- TiSnSi2O8 [Immm], B_{Si}, 1 in 6: PBE total magnetic moment per cell 1 μB, maximum local spin moment 0.414 μB
- β-tin-type indium monoantimonide(100) surface, 5.8 Å film: r2SCAN+SOC N(E) within ~0.2 eV of EF 0.356 states/eV per atom
- ε-iron monosilicide(001) surface, 8.8 Å film: r2SCAN work function φ 4.41 eV
- CoCuAl [F-43m], (110) surface, 5.9 Å film: r2SCAN (remark: doubtful) work function φ 4.30 eV
- W (wolfram) [Im-3m], (111) surface plane, 3.6 Å film: WC work function φ 4.33 eV; vs experiment: work function 4.47 eV (bcc, single crystal, (111) face, field emission retarding potential)
- Ni2PdAu [Pmm2]: revPBE magnetic moment 0.39 μB/atom
- ordered Ga0.75Al0.25P [P3m1], neutral Al_{Ga} (site 3 of 3), 32-atom cell, from the pure elements: PBE+D3(BJ) (remark: doubtful: it includes the strain energy of another functional's geometry) defect formation energy -0.35 eV
- LiScO2 (lithium scandium oxide) [P41212], (001) surface plane, 4.9 Å film: rSCAN VBM depth below vacuum 5.13 eV
- HfZr5Au2Ag(100) surface [Fmm2], 6.9 Å film: PBEsol γ_surf 1.85 J m-2
- WSeS (tungsten sulfide selenide) [C2/m], ultrathin sheet, 2 layers: rev-vdW-DF2 EA 3.89 eV
- LaYAl2O6 [R32]: SevenNet-0 (machine-learned potential) maximum zone-centre vibrational frequency of the computational cell 728.2 cm-1
- rutile hafnium(IV) oxide(001) surface [P42/mnm], 6.4 Å film: PBE γ_surf 1.52 J m-2
- ordered Sn0.5Si0.5O2 [Pc], N_{O} (site 3 of 4), 12.5% N: PBE0 calculated widest DOS gap near the Fermi level EF 3.959 eV, calculated energy gap between occupied and unoccupied states 3.959 eV, total magnetic moment per cell 1 μB, maximum local spin moment 0.604 μB
- CaB6 (calcium boride) [Pm-3m], (110) surface plane, 5.9 Å film: LDA (remark: doubtful) work function φ 5.35 eV; vs experiment: CaB6 (Pm-3m): work function 2.9 eV (effective Richardson value, thermionic emission)
- HfMo(010) surface [Cmmm], 12.3 Å film: optB86b-vdW (remark: doubtful: it includes the strain energy of another functional's geometry) γ_surf 1.92 J m-2
- NbAs2 (niobium diarsenide) [I4/mmm], (110) surface plane, 4.8 Å film: PBEsol γ_surf 1.06 J m-2